a free-standing (001) film of 6 cation layers cut from monoclinic (P21/c) HfO2, 2×1 cell, bare, doped with 1 Y for Hf and 1 interstitial H per 53 Å² cell, dopants in the outermost cation layer by r2SCAN+rVV10 (remark: not checked against measurements) → dopant-induced mean bond-vector change of cation layer 1 (layers counted from the face near the dopants) 0.24 Å, dopant-induced mean bond-vector change of cation layer 2 (layers counted from the face near the dopants) 0.07 Å, dopant-induced mean bond-vector change of cation layer 3 (layers counted from the face near the dopants) 0.03 Å, dopant-induced mean bond-vector change of cation layer 4 (layers counted from the face near the dopants) 0.01 Å, dopant-induced mean bond-vector change of cation layer 5 (layers counted from the face near the dopants) 0.01 Å, dopant-induced mean bond-vector change of cation layer 6 (layers counted from the face near the dopants) 0.01 Å
hydroxylated (-111) surface of monoclinic HfO2 with 2.3 terminal and 2.3 bridging OH groups per nm², surface Hf atom (bonded to 6 O, and to O of the adsorbate; 1.8 Å below the adsorbate-free surface's top heavy atom) beside the adsorbed product of the step O-SiH2(NHtBu)* + H2O → O-SiH2(OH)* + tBuNH2 (earlier: SiH2(NHtBu)2 binds at O-H and loses NHtBu as tBuNH2), surface coverage 0.76 nm⁻² by r2SCAN ΔSCF on r2SCAN+rVV10 geometries (remark: its lab check passed, but had no case like this; the product may have lower forms; less sure for a transition metal in a compound) → Hf 4f7/2 core-level shift with respect to the substrate line 0.17 eV, Hf 4f7/2 XPS shift due to initial-state effects, measured from the substrate's own peak 0.04 eV, ΔBE_final(Hf 4f7/2) vs. substrate peak 0.13 eV